15R-carborundum, +1.6% biaxial strain in the (11-20) plane, other dimensions held
functional: DD-PBE0
calculated smallest valence-to-conduction band gap at the same k-point: 4.204 eV
measured: unstrained SiC (3C, F-43m): smallest direct gap 5.8 eV (X5v-X1c critical point transition, assigned with band calculation, reflectivity)

GaAl2As3 (space group No. 20), on the lattice of GaAl2P3
functional: CAM-B3LYP
calculated smallest valence-to-conduction band gap at the same k-point: 4.554 eV

AlNbO4 (space group F-43m)
functional: GW (G₀W₀@HSE06)
calculated smallest valence-to-conduction band gap at the same k-point: 7.728 eV

Al3SiCN3 (space group Pm)
functional: HSE06 hybrid DFT
calculated smallest valence-to-conduction band gap at the same k-point: 5.053 eV